Computed values

We ran r2SCAN meta-GGA on the (210) face of cesium osmiamate (CsOsO3N) [Pnma] and found that its surface energy is 0.13 J/m2. When As1 Ni1 Zr1 (101) [Pnma] (no spin) is calculated with r2SCAN meta-GGA, the surface energy is 1.58 J/m2. When Au1 Pt5 S8 (111) [F-43m] is calculated with r2SCAN meta-GGA, the surface energy is 0.59 J/m2. We ran r2SCAN+rVV10 on Bi4 Cd1 Te7 (10-13) [P-3m1] (remark: may be polar) and found that its surface energy is 0.46 J/m2. We ran r2SCAN meta-GGA on Ag8 Bi1 Ga7 O16 (100) [P1] and found that its surface energy is 0.81 J/m2. We ran r2SCAN+rVV10 on Ag2 Cd1 S1 Se3 Si1 (001) [Cm] and found that its surface energy is 0.40 J/m2. When the (10-12) surface of ScAuSi [P-6m2] is calculated with r2SCAN+rVV10, the surface energy is 1.65 J/m2. We ran r2SCAN meta-GGA on the (213) surface of Cu3GeSe4 [I-42m] and found that its surface energy is 0.52 J/m2. When the (11-20) surface of Zr5GaSn3 [P63/mcm] is calculated with DFT (PBEsol), the surface energy is 1.80 J/m2. We ran r2SCAN meta-GGA on the (11-20) surface of Mg18Zn18TeSe17S18 [P3m1] and found that its surface energy is 0.50 J/m2. We ran r2SCAN meta-GGA on Al1 Ge5 Hf3 (102) [Amm2] and found that its surface energy is 1.43 J/m2. We ran r2SCAN meta-GGA on Ge1 Ru1 V2 (111) [Ama2] and found that its surface energy is 2.35 J/m2.